{"formula": "Sc2YAlN4 (scandium yttrium aluminum nitride)", "sg": "P4mm", "xc": "HLE17", "computed band gap [eV]": 0.52}
{"formula": "Zr4N2O5", "sg": "I4cm", "case": "(110) biaxial strain, ε = +2%", "xc": "DD-r²SCANH", "computed smallest valence-to-conduction band gap at the same k-point [eV]": 4.152}
{"formula": "intermetallic FePt6Ni", "sg": "P4/mmm", "case": "(001) biaxial strain, ε = +3%", "xc": "DFT-PBEsol", "near-Fermi-level density of states (DOS, window half-width ≈ 0.4 eV) [states/eV per atom]": 1.278, "spin polarisation in the vicinity of the Fermi level [%]": -16.56, "highest spin magnetic moment among all atomic sites [μB]": 3.196, "E_strain [meV/atom]": 20.68, "average in-plane normal stress (+ tensile, − compressive) [GPa]": 7.145}
{"formula": "intermetallic Y3Pd2Cd", "sg": "P4/mmm", "xc": "SevenNet-0 (machine-learned potential)", "Voigt–Reuss–Hill shear modulus [GPa]": 17.18, "E_VRH [GPa]": 47.78, "elastic constant C11 [GPa]": 92.95, "elastic constant C12 [GPa]": 63.20, "elastic constant C13 [GPa]": 62.85, "elastic constant C33 [GPa]": 88.88}
{"formula": "Na2Ta2Se3S", "sg": "P3m1", "xc": "DFT-PBEsol", "ΔH_f [eV atom⁻¹]": -1.03}
{"formula": "AuAsSe", "sg": "P21/m", "xc": "MS0", "near-Fermi-level density of states (DOS, window half-width ≈ 0.2 eV) [states/eV per atom]": 0.427}
{"formula": "Ta2MnS2Se4", "sg": "P3m1", "case": "NM calculation", "xc": "rev-vdW-DF2", "unit-cell edge length a [Å]": 3.347, "c [Å]": 18.96, "volumetric mass density [g/cm^3]": 7.194, "average nearest-neighbour interatomic distance [Å]": 2.502}
{"formula": "ZnPtF6", "sg": "P-31c", "xc": "HISS", "computed smallest valence-to-conduction band gap at the same k-point [eV]": 5.575}
{"formula": "Sn2PtS3Se3", "sg": "P3m1", "case": "(0001) biaxial strain, ε = -1.6%", "xc": "MACE-MPA-0+D3(BJ) (machine-learned potential)", "atomic volume [Å³ per atom]": 22.3}
{"formula": "Li2Ga2S3Te", "sg": "C2", "xc": "DFT-PBEsol", "atomic volume [Å³ per atom]": 21.8}
{"formula": "Ti2MnFeIr2Al2", "sg": "P-4m2", "xc": "PBEsol+DMFT", "largest local d moment surviving at long times in the paramagnet [μB]": 1.064, "highest instantaneous on-site magnetic moment of the d electrons [μB]": 2.092, "effective mass enhancement": 1.752}
{"formula": "Ta3MoW2C3 (tantalum molybdenum tungsten carbide)", "sg": "P3m1", "xc": "MACE-MPA-0 (machine-learned potential)", "ΔH_f [eV atom⁻¹]": -0.37}
{"formula": "CrS", "sg": "P63/mmc", "xc": "DFT (r2SCAN)", "remark": "not the ground state; doubtful", "near-Fermi-level density of states (DOS, window half-width ≈ 0.2 eV) [states/eV per atom]": 0.427}
{"formula": "intermetallic CrAuPd6", "sg": "P4/mmm", "xc": "AM05", "remark": "not the ground state", "magnetic moment [Bohr magnetons per atom]": 0.31}
{"formula": "K2ZrF4Br2", "sg": "I4/mmm", "xc": "DFT (LDA)", "lowest zone-center optical phonon frequency (negative if imaginary) [cm⁻¹]": 21.43}
{"formula": "Ba2ZrGeO6", "sg": "P4/mmm", "xc": "hybrid DFT (HSE06)", "unit-cell edge length a [Å]": 5.653, "c [Å]": 4.136, "volumetric mass density [g/cm^3]": 6.715, "average nearest-neighbour interatomic distance [Å]": 2.137}
{"formula": "HfTiVSe6", "sg": "Cm", "case": "+3% uniaxial strain along [010]", "xc": "r²SCAN+D3(BJ)", "unit-cell edge length a [Å]": 13.47, "lattice constant b [Å]": 3.679, "c [Å]": 8.668, "volumetric mass density [g/cm^3]": 6.098, "average nearest-neighbour interatomic distance [Å]": 2.543, "smallest first-neighbour distance of hafnium [Å]": 2.609}
{"formula": "intermetallic FePt2Mn", "sg": "Pmmm", "xc": "HISS", "remark": "not the ground state; doubtful: the cell isn't fully relaxed", "computed band gap [eV]": 0.00}
{"formula": "In2Ga3As2Bi3", "sg": "Imm2", "case": "(001) biaxial strain, ε = -1.5%", "xc": "DFT-PBEsol", "atomic volume [Å³ per atom]": 29.8}
{"formula": "Rb2CaHgF6", "sg": "Fm-3m", "xc": "DFT (LDA)", "elastic constant C12 [GPa]": 39.96}
{"formula": "intermetallic CrAg5", "sg": "Cmmm", "case": "FM configuration", "xc": "DFT (LDA)", "atomic volume [Å³ per atom]": 15.8}
{"formula": "intermetallic Hf5Zn4Al", "sg": "P4/mmm", "xc": "hybrid DFT (HSE06)", "computed band gap [eV]": 0.00}
{"formula": "2H-ScCuO2", "case": "+0.75% strain applied along the [0001] axis", "xc": "rigid-ion Morse (force field)", "E_strain [meV/atom]": 1.046, "σ_uniaxial (tensile > 0) [GPa]": 3.483}
{"formula": "rhombohedral LaGaO3", "sg": "R-3c", "case": "external pressure of 3 GPa", "experiment": "LaGaO3 (perovskite, Pnma) at ambient pressure: density = 7.208 g/cm³ (from unit-cell volume); LaGaO3 (trigonal, R-3c) at ambient pressure: a = 5.543, c = 13.437 Å", "xc": "hybrid DFT (HSE06)", "unit-cell edge length a [Å]": 5.504, "c [Å]": 13.25, "volumetric mass density [g/cm^3]": 7.354, "average nearest-neighbour interatomic distance [Å]": 2.053, "smallest first-neighbour distance of gallium [Å]": 1.967, "longest Ga–neighbour distance in the first coordination sphere [Å]": 1.967}
{"formula": "CsNiO2 (cesium nickel oxide)", "sg": "Cmcm", "case": "AFM stacking of FM (110) layers", "xc": "DFT (r2SCAN)", "computed band gap [eV]": 0.00}
{"formula": "SnGeSe2", "sg": "Pm", "case": "-1.5% uniaxial strain along [010]", "xc": "r²SCAN+rVV10", "m_h* (harmonic average over directions) [m0]": 0.348, "E_strain [meV/atom]": 0.901, "σ_uniaxial (tensile > 0) [GPa]": -0.764}
{"formula": "Pb4STe3", "sg": "P4/mmm", "case": "+2% uniaxial strain along [001]", "xc": "optPBE-vdW", "E_strain [meV/atom]": 4.124, "σ_uniaxial (tensile > 0) [GPa]": 1.882}
{"formula": "NdRu2CP", "sg": "Cmcm", "xc": "PBEsol+SOC", "magnetic moment [Bohr magnetons per atom]": 0.63}
{"formula": "SO2", "sg": "Aea2", "case": "external pressure of 3 GPa", "xc": "HSE06+D3", "m_e* [m0]": 1.85}
{"formula": "SiCl4", "sg": "I-43m", "experiment": "SiCl4 (phase not stated): density = 1.9 g/cm³ (176 K, solid)", "xc": "HSE06+D3", "volumetric mass density [g/cm^3]": 1.543, "average nearest-neighbour interatomic distance [Å]": 2.016, "average distance from the Cl site to its first coordination shell [Å]": 2.016}
{"formula": "intermetallic Lu4Pd5In", "sg": "P4/mmm", "xc": "DFT-PBEsol", "elastic constant C33 [GPa]": 176.7, "elastic constant C44 [GPa]": 45.10, "Poisson's ratio from the Hill-averaged bulk and shear moduli": 0.329, "polycrystalline longitudinal sound velocity [km/s]": 3.862, "isotropic aggregate V_S [km/s]": 1.952, "Θ_D (elastic) [K]": 243.9}
{"formula": "Li2CdSiS2Te2", "sg": "C2", "xc": "DFT (LDA)", "remark": "doubtful: it includes the strain energy of another functional's geometry", "ΔH_f [eV atom⁻¹]": -0.76}